Within SevenNet-l3i5+D3(BJ) (machine-learned potential), HfP2O6F2 (P-3m1) is found to have a formation energy per atom of -2.81 eV atom⁻¹.

Within GAM, YSrSb (I4/mmm) is found to have a formation energy per atom of -0.49 eV atom⁻¹.

Within DFT (PBEsol), Sr2Ag2TeSBr2 (Imma) is found to have a formation energy per atom of -1.24 eV atom⁻¹.

Au3CuIr4Ba8 (R3m) was studied in DFT (PBEsol), where its formation energy per atom equals -0.24 eV atom⁻¹.

Cu8SiGe (P4/m) was studied in PET-OMAD-S (machine-learned potential), where its formation energy per atom equals -0.06 eV atom⁻¹.

Within rMS-RPBEl, HfZnO3 (R-3) is found to have a formation energy per atom of -2.43 eV atom⁻¹.

Within HSE06 hybrid DFT, Cd4MgS5 (I-4m2) is found to have a formation energy per atom of -0.94 eV atom⁻¹.

Within r2SCAN meta-GGA, Zn3Cd4S7 (Imm2) is found to have a formation energy per atom of -0.88 eV atom⁻¹.

NbZr3Hf2N6 (P4mm) was studied in PET-OMat-S (machine-learned potential), where its formation energy per atom equals -1.68 eV atom⁻¹.

Y3Ir (Pnma) was studied in PET-OMat-S (machine-learned potential), where its formation energy per atom equals -0.58 eV atom⁻¹.

NiCaSiGe2 (I4mm) was studied in TM (remark: doubtful: it includes the strain energy of another functional's geometry), where its formation energy per atom equals -0.50 eV atom⁻¹.

Within r2SCAN meta-GGA, PtCo3Si2 (Pmc21) (remark: doubtful: it includes the strain energy of another functional's geometry) is found to have a formation energy per atom of -0.38 eV atom⁻¹.

GdCo9Si2 (I41/amd) was studied in PET-OMat-S (machine-learned potential), where its formation energy per atom equals -0.30 eV atom⁻¹.

Y3Se2 (R-3c) was studied in r2SCAN-L (remark: doubtful: it includes the strain energy of another functional's geometry), where its formation energy per atom equals -1.40 eV atom⁻¹.

Within DFT (PBEsol), RuSrSb2 (P4/nmm) is found to have a formation energy per atom of -0.53 eV atom⁻¹.

Within r2SCAN meta-GGA, HfSc2B6 (P6/mmm) is found to have a formation energy per atom of -0.98 eV atom⁻¹.